Simulation summary

At the DFT (PBEsol) level, tetragonal InScN$_{2}$ [P4/mmm] (ε = +1% along [110], all other strain components zero) shows a m$_{e}$* of 0.10 mₑ.
According to DFT (PBEsol), monoclinic lanthanum yttrium oxide [C2/m] (remark: doubtful) has a m$_{e}$* of 1.31 mₑ.
At the DFT (PBE) level, WMo3S8 [P-6m2] (+2% biaxial strain in the (0001) plane, other dimensions held) shows a m$_{e}$* of 0.61 mₑ.
At the TPSS level, a sheet of CdBr2 shows a m$_{e}$* of 0.50 mₑ.
According to rSCAN, rhombohedral lutetium sulfide [R$\bar{3}$c] has a m$_{e}$* of 0.86 mₑ.
According to vdW-DF-cx, hexagonal WSeTe [P$\bar{6}$m2] (under biaxial strain of +3% in the (0001) plane) (remark: doubtful: the gap is so narrow that the bands may be inverted) has a m$_{e}$* of 0.46 mₑ.
At the DFT (PBEsol) level, an ultrathin sheet of molybdenum ditelluride (uniaxial strain ε$_{yy}$ = -1.6%, y in-plane and ⊥ shortest lattice vector) (remark: doubtful) shows a m$_{e}$* of 0.53 mₑ.
At the DFT (r2SCAN) level, spinel CdY$_{2}$S$_{4}$ (at a pressure of 1.5 GPa) shows a m$_{e}$* of 0.26 mₑ.